Computed values

HSE06 run on C (space group Fd-3m), Al on C's site next to Be on C's site, charge 0, spin 1/2, about Cs symmetry, nucleus: C with 3 C at 1.50 to 1.53 Å and 1 Al at 1.87 Å, 2.78 Å from the atom with the most spin, mean of 2 alike finished: isotropic ¹³C hyperfine coupling a = 21.3 MHz, axial ¹³C hyperfine coupling b (A∥ = a + 2b) = 9.50 MHz, net spin on the atom (in its Voronoi cell) = 0.077 electrons, net s spin on the atom (in its PAW sphere) = 0.004 electrons, net p spin on the atom (in its PAW sphere) = 0.050 electrons
PBEsol on HSE06 geometries run on 4H-SiC, pair made of a Cl-on-C substitution and a Ti-on-Si substitution (Cl_C–Ti_Si), 4H polytype, charge 0, spin 1/2, on the quasi-cubic site of C and the quasi-cubic site of Si, about Cs symmetry, nucleus: C with 4 Si at 1.87 to 1.89 Å, 4.05 Å from the atom with the most spin, mean of 2 alike (remark: the ground state is unsure) finished: isotropic ¹³C hyperfine coupling a = 21.1 MHz, axial ¹³C hyperfine coupling b (A∥ = a + 2b) = 1.03 MHz, net spin on the atom (in its Voronoi cell) = 0.012 electrons